| Formula | System | Functional | Remark | log10 of the ZPE-corrected forward rate constant in s⁻¹ at 125 °C | log10 of the ZPE-corrected forward rate constant in s⁻¹ at 400 °C | Base-10 logarithm of the reverse rate constant (s⁻¹) including zero-point energy at 125 °C | Base-10 logarithm of the reverse rate constant (s⁻¹) including zero-point energy at 400 °C |
|---|---|---|---|---|---|---|---|
| near-interface Si dangling bond with three C back-bonds at Al2O3/4H-SiC(0001) | 0.8 Å into the 4H-SiC from interface 1, the Si face, (0001), of 4H-SiC against Al2O3, total charge 0, reaction: Si• + HF → Si-F + H | HISS + transition-state theory with a kT/h prefactor | one path at one site in one model; a route with other bond changes is lower; not checked against measurements | 0.7 | 5.9 | 2.2 | 6.8 |